According to r²SCAN, BrNSr2 (R-3m, no. 166) has a rigidity modulus of 31 GPa and an E of 77 GPa.
At the G0W0@HSE06 level, crednerite (CuMnO2) shows a minimum direct quasiparticle gap within a single spin channel (G_0W_0, HSE06 starting point) of 2.65 eV, a CBM exchange splitting (G0W0, HSE06 starting point) of 0.00 eV, a HSE06+G0W0 band gap of 2.07 eV and a splitting between majority- and minority-spin valence band edges in HSE06-based G0W0 of 0.00 eV.
According to PBEsol+DMFT at 600 K with no U on the anions, paramagnetic, BaF4Fe (Cmc21, no. 36) (double counting: following, bands: pbesol, kelvin: 600) has an Eg (DMFT, paramagnetic) of 2.8 eV, a maximum single-axis long-lived local moment of the paramagnetic phase from DMFT of 3.85 μ_B and a largest instantaneous local magnetic moment along one axis from DMFT of 3.87 μ_B.
At the r²SCAN level, CuZn2AlTe4 (I-42m) shows a rigidity modulus of 26 GPa and an E of 67 GPa.
At the r2SCAN+rVV10 level, LaSb3Te6 (P21/m, no. 11) shows an enthalpy of formation of -0.55 eV atom⁻¹.
According to r2SCAN+rVV10, Cs2GeCl6 (Fm-3m) has a compression modulus of 16 GPa.
According to r²SCAN, C3Ga2Hf5 (R-3m, no. 166) has a net spin moment of 0.00 μ_B/atom.
According to r²SCAN, ordered Mg0.5Zn0.5SiP2(100) surface (I-4, no. 82) has a specific surface energy of 1.07 J m-2.
According to AFQMC on cohesion (with the RPA's size correction), F4MgSr (Cmc21, no. 36) has an E_coh (AFQMC) of 5.133 eV atom⁻¹ and a proportion of the cohesion energy arising from correlation effects of 23 %.
At the r²SCAN level, Hf2N3Ti (P-3m1, no. 164) shows an enthalpy of formation of -1.88 eV atom⁻¹.
At the r²SCAN level, LiOTlY2 (P4/mmm, no. 123) shows a rigidity modulus of 60 GPa and an E of 144 GPa.
At the r²SCAN level, CaO6RhSr3(11-20) surface (R-3c, no. 167) shows a valence band maximum below the vacuum level of 2.83 eV.
According to G0W0@r2SCAN, N6WZr3 (Ia-3, no. 206) has a computed smallest vertical QP gap minus fundamental QP gap (G₀W₀ without e–h interaction) of 0.00 eV.
At the r²SCAN level, the (123) surface of La8Ge5Te (I-4) shows a specific surface energy of 0.94 J m-2.
At the r2SCAN+DMFT at 600 K with a fixed double counting, paramagnetic level, Er3Fe2Si3 (Cmcm, no. 63) (double counting: fixed, bands: r2scan, kelvin: 600) (remark: 4f levels left out; 4f moments left out) shows an Eg (DMFT, paramagnetic) of 0.0 eV, a DMFT mass renormalization of 1.25, a DMFT electronic specific heat coefficient per formula unit of 10.9 mJ/(mol K²), a maximum single-axis long-lived local moment of the paramagnetic phase from DMFT of 0.23 μ_B and a largest instantaneous local magnetic moment along one axis from DMFT of 1.73 μ_B.
At the r²SCAN level, O6SnTi2 (P21/c, no. 14) shows a volumetric mass density of 5.21 g cm⁻³, an E_hull (compound itself excluded from the hull) of 38 meV/atom and a cohesive energy of 6.10 eV atom⁻¹.